Computed values

| Formula | Case | Theory | Remark | Core-level F 1s binding energy (from the vacuum level of the adsorbate-free surface, calibrated to one measured line) [eV] |
|---|---|---|---|---|
| aminated m-HfO2(001) with 3.8 bridging NH2/nm² and 3.8 bridging OH/nm² | F atom (in C4F5; bonded to C; F-C 1.33 Å; one of 4 alike) of reacted hexafluorobutadiene (split into C4F5 (on O) and F (on Hf)), surface coverage 0.95 nm⁻² | r2SCAN ΔSCF on r2SCAN+rVV10 geometries | its lab check passed, but had no case like this; the surface is metastable, as it has a lower form; other products may be lower | 692.39 |
| ZnO(10-10) (wurtzite), fluorinated, 11.9 F per square nanometre | F atom (in F6W; bonded to W; one of 2 alike) of reacted WF6 (split into F5W (on O and Zn) and F (on Zn)), surface coverage 0.75 nm⁻² | r2SCAN ΔSCF on r2SCAN+rVV10 geometries | its lab check passed, but had no case like this; the surface is metastable, as it has a lower form; other products may be lower; less sure, as electrons probably drifted into a level that the hole pulls down | 692.09 |